DFT results

Q: What does EAM (force field) give for Co<sub>2</sub>Pt<sub>2</sub>NiAl in C2/m, No. 12?
A: The lowest optical phonon at the zone centre (negative if imaginary) is 80.78 cm⁻¹.

Task: estimate the PBEsol result for AlGaS<sub>2</sub>Te in Cc, No. 9.
Answer: calculated band gap 1.94 eV

Q: What does HISS give for CaFeIrGe<sub>2</sub> in I-4m2, No. 119?
A: The net moment is 0.67 μB per atom.

Task: estimate the HSE06 result for SrCrO<sub>2</sub> in P4/mmm, No. 123.
Answer: largest spin moment on one atom 3.434 μB

Q: What does r2SCAN give for Ti7FeN2 in Fm-3m (remark: not the ground state)?
A: The volume is 14.0 Å³ per atom.

Q: What does r2SCAN give for Ag<sub>3</sub>TlGa<sub>2</sub>Se<sub>6</sub> in C2/m, No. 12?
A: The density of states within about 0.4 eV of the Fermi level is 0.379 states/eV per atom.

Q: What does PET-OMat-S (machine-learned potential) give for AuPd<sub>2</sub>NiSn<sub>2</sub> in P3m1, No. 156?
A: The shear modulus (Hill average) is 19.73 GPa, the Young's modulus (Hill average) is 56.20 GPa, the elastic constant C11 is 172.9 GPa, the elastic constant C12 is 121.0 GPa, the elastic constant C13 is 93.36 GPa and the elastic constant C33 is 156.2 GPa.

Task: estimate the r2SCAN result for Al7P2As3Sb2 in R3m.
Answer: volume 23.9 Å³ per atom

Task: estimate the PBEsol result for VFeNi<sub>4</sub> in Cmmm, No. 65 (remark: doubtful).
Answer: bulk modulus 223 GPa

Task: estimate the LDA result for CsFeSb in P4/nmm, No. 129 (at 8 GPa).
Answer: net moment 0.00 μB per atom

Q: What does RPA@r2SCAN give for Ru<sub>4</sub>Pt<sub>3</sub> in Imm2, No. 44 (remark: doubtful: it includes the strain energy of another functional's geometry)?
A: The energy of formation is 0.03 eV per atom.

Task: estimate the DD-r2SCANH result for C<sub>3</sub>H<sub>3</sub>BrO<sub>2</sub> in Cmc2<sub>1</sub>, No. 36.
Answer: onset of strong absorption (10 per μm) 5.775 eV, reflectance at 589 nm 7.134 %, refractive index at 589 nm 1.729, extinction coefficient at 589 nm 0.000, refractive index at 193 nm 1.538 and extinction coefficient at 193 nm 1.244

Q: What does LAK give for ZrPd<sub>5</sub>Ag<sub>2</sub> in I4/mmm, No. 139?
A: The density of states within about 0.2 eV of the Fermi level is 0.375 states/eV per atom.

Q: What does r2SCAN give for gallium(III) nitride in P4<sub>2</sub>/mnm, No. 136?
A: The bulk modulus is 185 GPa.
Experiment gives GaN (wurtzite, P63mc) a bulk modulus of 195 GPa.

Q: What does LDA give for LaLuBi<sub>2</sub> in P4/mmm, No. 123?
A: The calculated band gap is 0.00 eV.

Task: estimate the optPBE-vdW result for Pu2O2S in P-3m1 (+2.4% uniaxial strain along [0001]).
Answer: largest spin moment on one atom 4.971 μB, energy relative to the unstrained cell 3.759 meV/atom and uniaxial stress, positive in tension 3.003 GPa